First-principles data

An O atom (neighbours Zn at 1.96 Å (which has 4 O), Zn at 1.98 Å (4 O), In at 2.19 Å (6 O), In at 2.22 Å (4 O); 2.51 Å from the defect) at an O vacancy (charge 0; the missing O was bonded to 2 In and 1 Zn; nearest metals In at 1.6 Å, In at 1.7 Å, Zn at 2.2 Å, Ga at 3.2 Å and Zn at 3.3 Å) in low-density a-InGaZnO4 model with ρ = 5.24 g·cm⁻³ (1 eV broadening, energy scale calibrated to ZnO's measured peak) was studied in r²SCAN with half a core hole (remark: such values missed their lab check; a learned potential made the glass), where its onset of the O K-edge absorption (where the cross-section reaches 0.25 Mb) equals 531.39 eV, its centroid of the O K-edge absorption (over 528 to 548 eV) equals 538.48 eV, its peak energy of the O K-edge absorption (1st of 3 peaks) equals 533.8 eV, its peak energy of the O K-edge absorption (2nd of 3 peaks) equals 538.1 eV and its peak energy of the O K-edge absorption (3rd of 3 peaks) equals 539.8 eV.